Compound, Symmetry, Theory, Remark, Result
Mg2Cu2Zn, C2/c, r2SCAN, -, interband ε2 (3 eV) 7.7; interband ε2 (5 eV) 3.2
Sr2Mn3O8, C2/m, GW (G0W0 from r2SCAN), -, calculated band gap 3.10 eV
Ca2Pt8P, Amm2, r2SCAN, -, field gradient Vzz (Ca) 1.30 ×10²¹ V/m²; field gradient's asymmetry (Ca) 0.58; quadrupole coupling size (Ca) 1.28 MHz; highest NQR line (Ca) 0.266 MHz; field gradient Vzz (P) 4.19 ×10²¹ V/m²; field gradient's asymmetry (P) 0.69
FePdSi, P4/nmm, r2SCAN, -, permittivity at 633 nm (ε1) -1.3; permittivity at 633 nm (ε2) 19
CaRu2GeC, Cmcm, r2SCAN, -, mean Bader charge (Ca) 1.44 e; mean Bader charge (Ru) -0.17 e; mean Bader charge (Ge) -0.16 e; mean Bader charge (C) -0.95 e
CeZnAsN, R-3m, r2SCAN, -, bulk over shear modulus 1.93; longitudinal sound speed 4.87 km/s; transverse sound speed 2.70 km/s; mean sound speed 3.01 km/s; Debye temperature 340 K; minimum lattice thermal conductivity 0.83 W/(m K)
Ac2InCrS6, P21/c, r2SCAN, -, nearest neighbours (Cr–S) 2.42 Å; nearest neighbours (In–S) 2.58 Å; nearest neighbours (Ac–S) 2.98 Å
Cu2HgGeTeSe3, Cm, r2SCAN+rVV10, -, reflectance (450 nm) 30 %; reflectance (550 nm) 31 %; reflectance (633 nm) 32 %; reflectance (650 nm) 33 %
C28H34, P-1, r2SCAN+rVV10, -, gap slope with pressure -45.2 meV/GPa; calculated gap slope with log volume 0.47 eV; calculated least direct gap slope with log volume 0.29 eV; hydrostatic bulk modulus 10.4 GPa
RbGdZnS3, Cmcm, HSE06, -, calculated least direct gap 3.72 eV
Zr3Ru4Al, R-3m, r2SCAN, -, shear modulus 92.9 GPa; Young's modulus 241 GPa; Poisson ratio 0.30; density 8.96 g/cm³; hydrostatic bulk modulus 200 GPa; universal anisotropy index 0.20
K3HoAc2Se6, C2/m, r2SCAN+rVV10, 4f levels left out, energy above hull 17 meV/atom; density 5.23 g/cm³; formation energy with spin-orbit coupling -2.053 eV/atom
C16H12Br2N4O, Fdd2, r2SCAN+rVV10, -, formation energy 0.01 eV/atom
IrV2Se6, P-1, r2SCAN+rVV10, -, formation energy -0.68 eV/atom
Na2PaBr6, P-31c, r2SCAN+rVV10 shifted to the HSE06 gap, -, refractive index at long wavelengths 1.74; electronic permittivity 3.03; refractive index at 589 nm 1.77; birefringence at long wavelengths 0.016; birefringence at 589 nm 0.018; Abbe number 38
BiCrBO5, C2/c, r2SCAN+U, -, resistivity times mean free path along worst axis 300 ×10⁻¹⁶ Ω m²; spin polarisation of current 100 %